Simulation summary

[r2SCAN+U] triclinic Cr2Fe3O24P6V (No. 1): magnetic moment on the vanadium atom = -1.47 μB
[r2SCAN+rVV10] K2CdGeTe4 (I-42m): energy above the convex hull = 0.0 meV/atom, cohesion energy = 2.88 eV atom⁻¹, mass density = 4.91 g/cm³, spin-orbit-corrected formation energy per atom = -0.723 eV atom⁻¹
[r²SCAN] hexagonal Au2Zn (No. 194): average interband ε₂ between 800 and 2500 nm = 15
[r²SCAN] orthorhombic B6OsTm2 (No. 55): partial DOS of Tm 5d states at EF per eV and Tm atom = 0.15, partial DOS of Os 5d states at EF per eV and Os atom = 0.10, partial DOS of B 2p states at EF per eV and B atom = 0.029